Simulation summary

α-cristobalite SiO2(101) with 4.9 single silanols per nm², band of the rock of CH3 bonded to Si (the highest in wavenumber of 3 such; 3 modes per cell) at the reacting site before the step O-SiMe3* + InMe3 → O-InMe2* + SiMe4 (earlier: SiMe3(NMe2) binds at O-H and loses NMe2 as HNMe2), 1.6 nm² cell | rev-vdW-DF2 (remark: such values missed their lab check in r2SCAN+rVV10) | intensity-weighted ⟨ν̃_harm⟩ 839 cm-1